Computed values

Task: estimate the BEEF-vdW result for the (11-20) In₅N₂PAs₂ surface in R3m (d_slab = 7.9 Å).
Answer: theoretical smallest direct gap 0.566 eV

Task: estimate the LDA result for WMo₂Si₆ in Fmmm.
Answer: DOS within ~0.2 eV of E_F 0.080 states/eV per atom